At the GGA-PBEsol level, Lu3AgO6 [P2/m] (remark: without LO-TO splitting) shows a highest Γ-point phonon frequency of 674 1/cm.